r²SCAN+U shifted to the HSE06 gap predicts that K2FePt2O6 (space group C2/m, no. 12) has a static index of refraction (electronic only) of 2.23, an electronic contribution to the dielectric constant of 4.99, a RI at 589 nm of 2.36, an optical anisotropy Δn in the long-wavelength limit of 0.350, a birefringence value (Δn) at λ = 589 nm of 0.475 and a direct absorption onset at α = 1 μm⁻¹ of 1.87 eV.
r²SCAN+rVV10 shifted to the HSE06 gap gives C18H13Br2Cl (space group C2, no. 5) a static index of refraction (electronic only) of 1.86, an electronic contribution to the dielectric constant of 3.46, a RI at 589 nm of 1.93, an optical anisotropy Δn in the long-wavelength limit of 0.119, a birefringence value (Δn) at λ = 589 nm of 0.142 and an Abbe number of 15.